First-principles data

| Formula | Symmetry | System | experimental value | Functional | Result |
|---|---|---|---|---|---|
| 4Hb-TaSe2 | #194 | freestanding sheet, thickness 1 layer | - | LDA | density of electronic states g(E) within roughly 0.2 eV on either side of the Fermi level 0.603 states/eV per atom |
| 2H-SnS2 | P-3m1 | sheet, 1 layer | bulk SnS2 (CdI2 type, P-3m1): smallest direct gap 2.88 eV (single crystal, forbidden direct transitions, optical absorption) | HSE06 | computed lowest direct bandgap 2.683 eV |